With r2SCAN, we obtain for orthorhombic YMg4Pt (Pmma) an intraband plasma frequency of 3.81 eV, an RMS Fermi velocity of 5.08 ×10⁵ m/s, a ρ0λ product of 18.3 ×10⁻¹⁶ Ω m², a smallest principal plasma frequency of 2.70 eV, a plasma frequency along the direction where it is highest of 4.53 eV and a ρλ product along the best axis of 13.6 ×10⁻¹⁶ Ω m².
Calculations on trigonal CsAgSeBr6 (P312) with r2SCAN+rVV10 yield a valence-band hole effective mass within the ab plane of 6.9 m_0 and a hole mass parallel to the c-axis of 29 m_0.
Calculations on orthorhombic Y2HfO5 (Cmcm) with r2SCAN+SOC yield a spin-splitting energy ΔE (VB) of 0.00 meV, a spin-splitting coefficient αVB of 0.00 eV Å, a spin-orbit-induced spin splitting in the conduction band of 0.00 meV and a CB spin-splitting coefficient α of 0.00 eV Å.
With r2SCAN, we obtain for hexagonal CaCo2Ga (P6_3/mmc) a Ca-site Vzz of -5.10 ×10²¹ V/m², a calcium electric field gradient (EFG) asymmetry parameter of 0.00, an absolute value of eQV_zz/h at the calcium nucleus of 5.04 MHz, a maximum calcium nuclear quadrupole resonance (NQR) frequency of 1.08 MHz, a Co-site Vzz of 1.74 ×10²¹ V/m² and a cobalt electric field gradient (EFG) asymmetry parameter of 0.00.